First-principles data

r²SCAN gives BaCoSe2O8 (R-3) a largest single-site spin moment (m_max) of 2.666 Bohr magnetons.

PBEsol gives In6AsSb5 (010) (#38) (8.9 Å film) a surface energy γ of 0.46 J/m².

HSE06 gives the point defect Nb_V in Sr2V2O7 (#12) (1 in 6) a lattice parameter a of 7.573 Å, a lattice constant b of 9.807 Å, a unit cell dimension c of 5.082 Å, an average bond length at the dopant site (4 nearest neighbors) of 1.837 Å and a relative change in volume per atom of 1.793 %.

r²SCAN gives the (11-20) surface of Sr2MgZn (R3m) (9.5 Å film) a density of states N(E) averaged over approximately EF ± 0.2 eV of 1.015 states/eV per atom.

HSE03 predicts that FeB-type ZrSi (110) (9.9 Å film) (remark: doubtful: it includes the strain energy of another functional's geometry) has a surface energy γ of 1.92 J/m².

r2SCAN+rVV10 predicts that the neutral point defect Vac_S (4-fold site) in MgMnBi2S4Cl2 (#12) (30-atom cell) (remark: not the ground state) has a calculated maximum gap around the Fermi energy of 1.148 eV and a calculated E_gap (HOMO-LUMO) of 1.148 eV.

r²SCAN predicts that NbW5Ga2 (#115) has a volumetric mass density of 15.32 g/cm^3, an average nearest-neighbor distance ⟨dNN⟩ of 2.569 Å, a lattice parameter a of 5.010 Å, a unit cell dimension c of 4.974 Å, an average distance from W to its 14 nearest neighbors of 2.904 Å and an average distance from Nb to its 14 nearest neighbors of 2.907 Å.

LDA predicts that IrPd5 (P-6m2) has a density of states N(E) averaged over approximately EF ± 0.2 eV of 1.975 states/eV per atom.